DFT results

Calculations on CdZn4Se4Te in R3m with r2SCAN+SOC yield an E_form of -0.7 eV/atom.
With GGA-PBEsol, we obtain for GaAlN2 in I-42d (-2.25% biaxial strain in the (001) plane) (remark: without LO-TO splitting) a highest phonon wavenumber at q = 0 (without LO–TO splitting) of 735 1/cm.
With r2SCAN+D3(BJ), we obtain for AsTeS2 in P1 a polycrystalline transverse sound velocity of 1.110 km/s and a Debye characteristic temperature from elastic data of 119.1 K.
Calculations on Cu2Co in P-3m1 with GGA-PBEsol yield a single-crystal elastic constant C44 of 39.13 GPa and a highest spin moment of any atom of 1.490 μB.
With HSE, we obtain for CaHgBr2 in R-3m a calculated E_g^dir of 4.173 eV.
Calculations on Y6SbAs3Se2 in C2 with r2SCAN+SOC yield a density of states N(E) averaged over approximately E_F ± 0.4 eV of 0.287 states/eV per atom.
With HSE, we obtain for CsAuPbTe2 in Cmme (on the lattice of CsAuCdTe2) a calculated band-gap energy of 0.6 eV.
With PET-OMAD-S (machine-learned potential), we obtain for BaAg2P2 in I4/mmm (constrained to the BaCu2P2 lattice) (remark: without LO-TO splitting) a highest phonon wavenumber at q = 0 (without LO–TO splitting) of 258 1/cm.